Computed values

transition-state theory with Eckart tunneling on ωB97M-V//ωB97X-D3(BJ) gives the gas-phase oxidative addition Cu(hfac) + H2O → CuH(hfac)(OH) (hfac: hexafluoroacetylacetonate) (remark: this method missed its lab check on rates; in ωB97M-V at 300 °C it's limited by the product's own Gibbs energy, so only an upper bound; a species has a lower, rearranged form; may be far slower at low pressure) a log10 of the per-collision reaction probability at 100 °C in the high-pressure limit of -22.1, a log10 of the per-collision reaction probability at 200 °C in the high-pressure limit of -18.4, a log10 of the per-collision reaction probability at 300 °C in the high-pressure limit of -15.9 and a log10 of the per-collision reaction probability at 400 °C in the high-pressure limit of -14.1.

transition-state theory with Eckart tunneling on ωB97M-V//ωB97X-D3(BJ) gives the gas-phase protolysis TiCpCl3 + HCOOH → Ti(HCOO)Cl3 + CpH (remark: this method missed its lab check on rates) a log10 of the per-collision reaction probability at 100 °C in the high-pressure limit of -24.9, a log10 of the per-collision reaction probability at 200 °C in the high-pressure limit of -21.1, a log10 of the per-collision reaction probability at 300 °C in the high-pressure limit of -18.5 and a log10 of the per-collision reaction probability at 400 °C in the high-pressure limit of -16.7.

transition-state theory with Eckart tunneling on ωB97M-V//ωB97X-D3(BJ) predicts that the exchange reaction ScBr$_{3}$(g) + SiF$_{4}$(g) → ScBr$_{2}$F(g) + SiBrF$_{3}$(g) (remark: not checked against measurements; part of the path wasn't followed, so the barrier may be higher) has a log10 of the per-collision reaction probability at 100 °C in the high-pressure limit of -6.1, a log10 of the per-collision reaction probability at 200 °C in the high-pressure limit of -5.9, a log10 of the per-collision reaction probability at 300 °C in the high-pressure limit of -5.7 and a log10 of the per-collision reaction probability at 400 °C in the high-pressure limit of -5.5.

transition-state theory with Eckart tunneling on ωB97M-V//ωB97X-D3(BJ) predicts that the oxidative addition RhH(PF$_{3}$)$_{3}$(g) + H$_{2}$O(g) → RhH$_{2}$(OH)(PF$_{3}$)$_{3}$(g) (remark: this method missed its lab check on rates; may be far slower at low pressure) has a log10 of the per-collision reaction probability at 100 °C in the high-pressure limit of -23.3, a log10 of the per-collision reaction probability at 200 °C in the high-pressure limit of -19.4, a log10 of the per-collision reaction probability at 300 °C in the high-pressure limit of -16.8 and a log10 of the per-collision reaction probability at 400 °C in the high-pressure limit of -14.9.

transition-state theory with Eckart tunneling on ωB97M-V//ωB97X-D3(BJ) predicts that the gas-phase protolysis Si(CH3)4 + CH3CH2OH → Si(CH3)3(OCH2CH3) + CH4 (remark: this method missed its lab check on rates) has a log10 of the per-collision reaction probability at 100 °C in the high-pressure limit of -30.7, a log10 of the per-collision reaction probability at 200 °C in the high-pressure limit of -25.4, a log10 of the per-collision reaction probability at 300 °C in the high-pressure limit of -21.8 and a log10 of the per-collision reaction probability at 400 °C in the high-pressure limit of -19.3.

transition-state theory with Eckart tunneling on ωB97M-V//ωB97X-D3(BJ) gives the exchange reaction TiH$_{3}$Cl(g) + SiH$_{4}$(g) → TiH$_{4}$(g) + SiH$_{3}$Cl(g) (remark: not checked against measurements) a log10 of the per-collision reaction probability at 100 °C in the high-pressure limit of -17.6, a log10 of the per-collision reaction probability at 200 °C in the high-pressure limit of -14.5, a log10 of the per-collision reaction probability at 300 °C in the high-pressure limit of -12.6 and a log10 of the per-collision reaction probability at 400 °C in the high-pressure limit of -11.2.

transition-state theory with Eckart tunneling on ωB97M-V//ωB97X-D3(BJ) gives the gas-phase addition reaction Rh[MeC(NMe)2](CO)$_{2}$ + H$_{2}$S → RhH[MeC(NMe)2](SH)(CO)$_{2}$ (Me-amd: N,N'-dimethylacetamidinate) (remark: this method missed its lab check on rates; may be far slower at low pressure) a log10 of the per-collision reaction probability at 100 °C in the high-pressure limit of -14.8, a log10 of the per-collision reaction probability at 200 °C in the high-pressure limit of -12.6, a log10 of the per-collision reaction probability at 300 °C in the high-pressure limit of -11.2 and a log10 of the per-collision reaction probability at 400 °C in the high-pressure limit of -10.1.

transition-state theory with Eckart tunneling on ωB97M-V//ωB97X-D3(BJ) predicts that the gas-phase reaction Ru(C2H5)Cp(CO) + Si(NH2)(OSiH3)3 → RuH(NHSi(OSiH3)3)(C2H5)Cp(CO) (second reactant: a molecular model of an amino group on oxide; surface modeled: silicon oxynitride) (remark: not checked against measurements) has a log10 of the per-collision reaction probability at 100 °C in the high-pressure limit of -17.2, a log10 of the per-collision reaction probability at 200 °C in the high-pressure limit of -15.4, a log10 of the per-collision reaction probability at 300 °C in the high-pressure limit of -14.1 and a log10 of the per-collision reaction probability at 400 °C in the high-pressure limit of -13.2.